Simulation summary

Q: What does PBE give for rhombohedral LaNdH6 (space group R-3m, no. 166)?
A: The largest atomic spin magnetic moment is 2.935 Bohr magnetons.

Q: What does r²SCAN give for Cs2RbCr2F9 (space group P63/mmc)?
A: The largest atomic spin magnetic moment is 2.840 Bohr magnetons.